Calculated properties

Task: estimate the transition-state theory on optB88-vdW//r2SCAN+rVV10 result for the reaction F* + HfCl4 → Cl* + HfFCl3 on amorphous HfO$_{2}$ with a surface F density of 6.7 nm⁻² (1.19 nm² supercell, gas pressure 10 Pa) (remark: not checked against measurements; one patch of a glass that a learned potential made; the slab has a lower form).
Answer: Arrhenius activation energy for desorption of the gaseous product at 250 °C 1.49 eV and decadic logarithm of the rate constant for release of the gaseous product from the surface in s⁻¹ at 250 °C 3.9

Task: estimate the transition-state theory on r2SCAN+rVV10 result for (tert-butylimido)tris(dimethylamido)tantalum adsorbed on a full inhibitor layer of (dimethylamino)trimethylsilane (bound by SiMe3(NMe2) → SiC5H14N* + ½ H2; 2.0 per nm²) on bare Mo(110) (1.54 nm² cell, gas at 10 Pa) (remark: not checked against measurements; with estimated vibrations).
Answer: log10 of the equilibrium site occupancy (fraction of sites) by the intact molecule at 250 °C, neglecting reactions -10.4

Q: What does r2SCAN+rVV10 give for the reaction O-H* + RuCpEt(CO)2 → O-RuEt(CO)2* + CpH (RuCpEt(CO)2 = dicarbonyl(cyclopentadienyl)(ethyl)ruthenium) at a full inhibitor layer of bis(dimethylamino)dimethylsilane (bound by SiMe2(NMe2)2 + H* → SiC4H12N* + C2H7N; 2.1 per nm²), less one molecule per cell, on amorphous SiO2 with 4.1 OH per nm² (1.45 nm² cell) (remark: one patch of a glass that a learned potential made; the reference layer relaxed to a lower form; the slab has a lower form)?
A: The QTAIM charge of the reacting O atom at the transition state is -1.45 e, the QTAIM charge of the reacting H atom at the transition state is 0.38 e, the QTAIM charge of the reacting Ru atom at the transition state is 0.95 e and the QTAIM charge of the reacting C atom at the transition state is -0.16 e.

Q: What does r2SCAN+rVV10 give for tris(acetylacetonato)ruthenium adsorbed on bare Ru(0001) surface (1.57 nm² surface unit cell) (remark: crowded by its periodic images; the adsorbed molecule has a nearly broken bond)?
A: The energy of molecular adsorption, with negative values meaning bound is -4.89 eV.

Task: estimate the r2SCAN+rVV10 result for the reaction C8H20NSi* → CH2* + C7H18NSi* at a full inhibitor layer of (tert-butyl)(dimethylamino)dimethylsilane (bound by SiMe2(tBu)(NMe2) → SiC8H20N* + ½ H2; 2.0 per nm²) on bare W(110) (1.48 nm² cell).
Answer: QTAIM charge of the reacting Si atom at the transition state 2.38 e, QTAIM charge of the reacting C atom at the transition state -1.04 e and QTAIM charge of the reacting N atom at the transition state -1.45 e

Q: What does optB88-vdW//r2SCAN+rVV10 give for the reaction C2F3O2* + H2O → CF3COOH + OH* at a full inhibitor layer of CF3COOH (bound by CF3COOH → C2O2F3* + ½ H2; 6.1 per nm²) on bare Cu(111) (1.48 nm² cell) (remark: r2SCAN+rVV10 missed its lab check on layers' densities and losses)?
A: The apparent activation energy relative to the separated reactants is -0.05 eV, the reaction energy before product desorption, relative to the separated reactants is -0.32 eV, the reaction energy between isolated reactants and isolated products is 0.67 eV and the energy of desorption of the volatile product is 0.99 eV.

Task: estimate the ωB97M-V//r2SCAN+rVV10 result for H2 adsorbed on a full inhibitor layer of (dimethylamino)dimethyl(octyl)silane (bound by SiMe2(nOct)(NMe2) + H* → SiC10H23* + C2H7N; 2.7 per nm²) on amorphous Al$_{2}$O$_{3}$ surface with an OH density of 7.2 nm⁻² (1.11 nm² surface unit cell) (remark: r2SCAN+rVV10 missed its lab check on layers' densities and losses; includes a surface proton's move; one patch of a glass that a learned potential made; the slab has a lower form).
Answer: energy of molecular adsorption, with negative values meaning bound -0.21 eV

Task: estimate the transition-state theory on r2SCAN+rVV10 result for the reaction MoO2Cl2 → MoO2Cl* + Cl* at a full inhibitor layer of butanoic acid (bound by nPrCOOH → C4H7O2* + ½ H2; 5.6 per nm²) on pristine TiN(100) (1.78 nm² supercell, gas pressure 10 Pa) (remark: not checked against measurements; from a constrained structure, not a true saddle; its electronic state is in doubt; with estimated vibrations).
Answer: log10 of the reactive sticking coefficient at 400 °C -24.5

Q: What does transition-state theory on HSE06-D3(BJ)//r2SCAN+rVV10 give for the reaction Ru(EtCp)2 → C14H17Ru* + H* (by C-H scission, and then H2O leaves to the gas; Ru(EtCp)2 = bis(ethylcyclopentadienyl)ruthenium) at a full inhibitor layer of 3-hexyne (bound by hexyne + H* → C6H11*; 2.8 per nm²), less one molecule per cell, on wz-CoO(0001) with 5.7 bridging OH nm⁻², as a model of the native oxide on cobalt (1.40 nm² supercell, gas pressure 10 Pa) (remark: not checked against measurements; with estimated vibrations)?
A: The Arrhenius activation energy of the reaction from the adsorbed state at 250 °C is 1.38 eV, the log10 of the first-order rate constant for reaction of the adsorbed species, in s⁻¹, at 250 °C is -1.2, the log10(k_−1/s⁻¹) for the reverse step at 250 °C is 10.3, the Arrhenius activation energy for desorption of the gaseous product at 250 °C is 0.85 eV, the decadic logarithm of the rate constant for release of the gaseous product from the surface in s⁻¹ at 250 °C is 9.0 and the log10 of the reactive sticking coefficient at 250 °C is -13.0.

Task: estimate the optB88-vdW//r2SCAN+rVV10 result for H2 adsorbed on amorphous MoO3 with 4.1 OH per nm² (a model of molybdenum's native oxide), carrying the product of O-H* + Ru(C6H6)(chd) → O-Ru(C6H6)(chd·H)* (1.46 nm² cell) (remark: not checked against measurements; one patch of a glass that a learned potential made; the precursor's own reaction is doubtful).
Answer: energy of molecular adsorption, with negative values meaning bound -0.16 eV